Simulation summary

mTASK run on AgInRuH6 [P312] finished: harmonic average of the effective mass of holes over crystal directions = 0.586 m_0
LAK run on Rb2PoBr6 [I4/m] finished: harmonic average of the effective mass of holes over crystal directions = 1.426 m_0
PBEsol run on In1 S1 Se1 Y1 [R3m] finished: harmonic average of the effective mass of holes over crystal directions = 0.266 m_0
SCAN run on LiTaOsPb [F-43m] finished: harmonic average of the effective mass of holes over crystal directions = 0.468 m_0
LMBJ run on Cd1 Mg1 P4 Pb2 [I-4] finished: harmonic average of the effective mass of holes over crystal directions = 0.177 m_0
r²SCAN run on Bi1 H1 Mg1 Sr1 [P4/nmm] finished: harmonic average of the effective mass of holes over crystal directions = 0.279 m_0
PBEsol run on Ca2 Ga1 O6 Sb1 [I4/m] (remark: doubtful) finished: harmonic average of the effective mass of holes over crystal directions = 1.820 m_0
rVV10 run on Ba2TlVO6 [I4/m] (remark: doubtful) finished: harmonic average of the effective mass of holes over crystal directions = 2.027 m_0